Calculated properties

## NaMg2AlS4 (I-42m)
GGA-PBEsol results
modulus of rigidity (Hill average): 13.97 GPa
VRH-averaged elastic modulus E: 38.00 GPa
elastic constant C11: 82.13 GPa
elastic constant C12: 41.53 GPa
elastic constant C13: 44.98 GPa

## ordered CaSe0.25Te0.75 (Cmmm)
MACE-MPA-0 (machine-learned potential) results
modulus of rigidity (Hill average): 26.46 GPa
VRH-averaged elastic modulus E: 64.36 GPa
Poisson's ratio (Voigt–Reuss–Hill average): 0.216

## Rh3Ru5 (P2/m)
SevenNet-0 (machine-learned potential) results
modulus of rigidity (Hill average): 38.13 GPa
VRH-averaged elastic modulus E: 109.3 GPa
highest phonon frequency at q = 0 for the cell used in the calculation: 190.3 cm⁻¹
Poisson's ratio (Voigt–Reuss–Hill average): 0.433
speed of sound (longitudinal, polycrystalline): 5.193 km s⁻¹
transverse wave speed c_T in a polycrystalline solid: 1.780 km s⁻¹

## KCN6O2 (P-1)
GGA-PBEsol results
modulus of rigidity (Hill average): 7.45 GPa
VRH-averaged elastic modulus E: 19.42 GPa
Poisson's ratio (Voigt–Reuss–Hill average): 0.303
speed of sound (longitudinal, polycrystalline): 3.538 km s⁻¹
transverse wave speed c_T in a polycrystalline solid: 1.880 km s⁻¹